r²SCAN+rVV10 predicts that a film of orthorhombic CrB(010) on rhombohedral Bi2Se3(0001) has a shortest interfacial contact distance of 2.25 angstrom and an interface dipole Δ of -0.699 eV.

r²SCAN+rVV10 predicts that I4/m Nb4N5(001) on Im-3m W(100), fit 3 has an ideal work of separation (W_sep) of 3.75 J/m², a shortest interfacial contact distance of 2.08 angstrom and a Φ(Nb4N5) − Φ(W) of -1.37 eV.

r²SCAN+rVV10 predicts that Fm-3m Cu(111) on I-42d ZnCN2(110) has a shortest interfacial contact distance of 2.02 angstrom and an interface dipole Δ of -0.471 eV.

r²SCAN+rVV10 gives a film of body-centered cubic Li(100) on orthorhombic HfSi2(010) an ideal work of separation (W_sep) of 2.70 J/m², a shortest interfacial contact distance of 2.57 angstrom and a Φ(Li) − Φ(HfSi2) of -2.36 eV.

r²SCAN+rVV10 predicts that a film of cubic SrF2(110) on monoclinic ScAl3N4(010) [wurtzite (11-20)] has an ideal work of separation (W_sep) of 1.04 J/m², a shortest interfacial contact distance of 1.79 angstrom and an interface dipole Δ of -1.44 eV.

r²SCAN+rVV10 predicts that F-43m InSb(110) on Pnma La2TiO5(001) has an ideal work of separation (W_sep) of 0.666 J/m², a shortest interfacial contact distance of 2.03 angstrom and an interface dipole Δ of 1.36 eV.

r²SCAN+rVV10 predicts that a film of hexagonal Ti(0001) on cubic YZn(100), lattice match 3 has an ideal work of separation (W_sep) of 3.43 J/m², a shortest interfacial contact distance of 2.57 angstrom and a Φ(Ti) − Φ(YZn) of 0.301 eV.

r2SCAN meta-GGA predicts that Bi2Pt2O7 (Fd-3m) has an elastic shear modulus of 83 GPa and a Young's modulus E of 218 GPa.

r²SCAN with HSE06 band edges gives the Cu/InP(001) interface (remark: this method failed a lab check: a barrier's change between two contacts on one III–V crystal; this method failed a lab check: a barrier's change between two nitrides or other such compounds on Si or Ge) an n-type Schottky barrier height of 0.322 eV and a p-type Schottky barrier height of 1.01 eV. Experiment gives Cu on InP a Schottky barrier for electrons of 0.49 eV ((110) face, 300 K, n-type, atomically clean surface, C-V) and a Schottky barrier for holes of 0.85 eV ((110) face, 300 K, p-type, chemically etched surface, I-V).

r²SCAN+rVV10 gives Immm Nb3B4(001) on Cmcm SnSe(010) a shortest interfacial contact distance of 2.60 angstrom and an interface dipole Δ of 0.316 eV.

r²SCAN+rVV10 with HSE06 band edges predicts that cubic ScS(100) on top of monoclinic BiVO4(010) (remark: this method failed a lab check: a barrier's change between two metals on one substrate) has an n-type Schottky barrier height of 0.208 eV and a p-type Schottky barrier height of 2.93 eV.

r²SCAN+rVV10 gives a film of D8m V5Si3(100) on hexagonal WC(10-10) an ideal work of separation (W_sep) of 5.36 J/m², a shortest interfacial contact distance of 1.96 angstrom and a Φ(V5Si3) − Φ(WC) of -1.68 eV.

r²SCAN+rVV10 with HSE06 band edges predicts that cubic RuAl(100) on top of cubic ScPdSb(100) (remark: this method failed a lab check: a barrier's change between two metals on one substrate) has an n-type Schottky barrier height of 0.571 eV and a p-type Schottky barrier height of -0.171 eV.

r²SCAN+rVV10 gives P63/mmc Ti(0001) on I-42d CuBSe2(101), fit 3 (remark: this method failed a lab check: work of separation) an ideal work of separation (W_sep) of 2.85 J/m².

r²SCAN+rVV10 with HSE06 band edges predicts that R-3m MgB9N(10-11) on I4/mmm RbAgO(110) has an Ev(MgB9N) - Ev(RbAgO) of 1.93 eV and an Ec(MgB9N) - Ec(RbAgO) of 1.40 eV.

r²SCAN with HSE06 band edges gives the Zr/Cd2SeTe(110) interface (remark: this method failed a lab check: a barrier's change between two contacts on one III–V crystal; this method failed a lab check: a barrier's change between two nitrides or other such compounds on Si or Ge) an n-type Schottky barrier height of -0.284 eV and a p-type Schottky barrier height of 1.38 eV.

r²SCAN+rVV10 predicts that 1L α-In2Se3 (tetrahedral In down) supported on Mo(111) (remark: the sheet didn't stay whole) has a Wad (unrelaxed) of 4.87 J/m², a vertical distance between the monolayer and the surface of 1.34 angstrom, a contact work function of 4.14 eV and a ΔE_vac on adding the sheet of 1.30 eV.

r²SCAN+rVV10 with HSE06 band edges gives SnS2 on antimonene (remark: unreliable, as it has next to no gap; this method failed a lab check: barrier for holes) an Ev(antimonene) - Ev(SnS2) of 2.43 eV.

r²SCAN+rVV10 gives Ni(111) on LaAlO3(11−20) (rhombohedral perovskite structure) (remark: this method failed a lab check: a work of adhesion's change between two substrates) a separation work of 1.46 J/m², a work of adhesion (capped at twice the metal surface energy) of 1.46 J/m² and a contact angle of 114 degrees.

r²SCAN+rVV10 with HSE06 band edges predicts that R-3m RbDyS2(10-14) on Fm-3m PbSe(110) (remark: 4f levels left out) has an Ev(RbDyS2) - Ev(PbSe) of -1.13 eV and an Ec(RbDyS2) - Ec(PbSe) of 1.70 eV.

r²SCAN+rVV10 predicts that a film of cubic VH2(111) on hexagonal Sc5Ge3(0001) has an ideal work of separation (W_sep) of 2.03 J/m², a shortest interfacial contact distance of 2.11 angstrom and a Φ(VH2) − Φ(Sc5Ge3) of 0.301 eV.

r²SCAN+rVV10 gives a film of cubic AuZn(110) on orthorhombic InS(010), lattice match 3 a shortest interfacial contact distance of 2.27 angstrom and an interface dipole Δ of -1.26 eV.

r²SCAN+rVV10 with HSE06 band edges predicts that tetragonal SrHBr(001) on top of matlockite-type PbBrF(001) has an Ev(SrHBr) - Ev(PbBrF) of 0.556 eV and an Ec(SrHBr) - Ec(PbBrF) of 2.07 eV.

r²SCAN+rVV10 with HSE06 band edges predicts that wolframite-type ZnWO4(010) on top of monoclinic MgWO4(010) has an Ev(ZnWO4) - Ev(MgWO4) of 0.0487 eV and an Ec(ZnWO4) - Ec(MgWO4) of -0.417 eV.